perovskite SrHfO3 with 1 Bi and 1 K for Sr per 8 formula units, Pm-symmetry configuration, lowest in energy of those found, stress σ = 0, pseudocubic directions with c ≥ b ≥ a
functional: PBEsol
remark: the same calculation in PBEsol on the r2SCAN+rVV10 structure missed its lab check
aa component of the electronic dielectric tensor: 4.64
high-frequency relative permittivity ε∞ in the b direction: 4.65
high-frequency relative permittivity parallel to the c axis: 4.65

diffusion of Si within the plane of the Σ3 (112)/[1-10] symmetric tilt GB of FCC Cu
functional: RPBE
remark: the same calculation in r2SCAN missed its lab check
energy of substitutional Si above the most favourable Si configuration there: 0.00 eV
energy of the Si–vacancy pair on the Cu lattice sites above the Si ground-state configuration there: 0.56 eV
ΔE of the Si interstitial or interstitialcy vs. the most stable Si configuration there: 0.86 eV